{"formula": "MgZn4Se2Te3", "sg": "R3m", "case": "+2% uniaxial strain along [11-20], other dimensions held", "xc": "HSE06", "calculated band gap [eV]": 1.51}
{"formula": "Fe₃Co₄Ni₅", "sg": "Pmm2", "case": "+0.5% biaxial strain in the (001) plane", "xc": "PBEsol", "lattice constant a [Å]": 3.502, "lattice constant b [Å]": 3.503, "lattice constant c [Å]": 10.37, "density [g/cm³]": 9.093, "mean distance to the nearest neighbour [Å]": 2.449, "shortest distance from Fe to its first shell of neighbours [Å]": 2.441}
{"formula": "C₃₀H₁₈", "sg": "C2/c", "case": "at 8 GPa", "xc": "rVV10", "hole mass (harmonic mean over directions) [m_e]": 0.937}
{"formula": "C₁₆H₂₄Br₄CuN₂", "sg": "C2", "xc": "r²SCAN+D3(BJ)", "net magnetic moment [μB/atom]": 0.02}
{"formula": "SrAsH", "sg": "R3m", "case": "-1.5% biaxial strain in the (0001) plane", "xc": "PBEsol", "onset of strong absorption (10 per μm) [eV]": 1.638, "reflectance at 589 nm [%]": 33.54, "refractive index at 589 nm": 3.460, "extinction coefficient at 589 nm": 0.965, "refractive index at 193 nm": 1.649, "extinction coefficient at 193 nm": 1.845}
{"formula": "Sr₄ZnCdSi₄O₂S₁₂", "sg": "P-4", "case": "+2% uniaxial strain along [100]", "xc": "PBEsol", "volume [Å³/atom]": 22.5}
{"formula": "Y₃CoGaS₇", "sg": "P6₃", "xc": "SevenNet-0 (machine-learned potential)", "bulk modulus [GPa]": 58}
{"formula": "Cs₂PbHgCl₆", "sg": "Fm-3m", "case": "-3.6% uniaxial strain along [111], other dimensions held", "xc": "LDA", "calculated band gap [eV]": 0.99}